Simulation summary

NaSbSe2 (space group Pmmn); MACE-MPA-0 (machine-learned potential); ΔEf -0.63 eV/atom
MoSiC2 (space group P6_3mc); DFT (LDA); density of states N(E) averaged over approximately EF ± 0.4 eV 0.440 states/eV per atom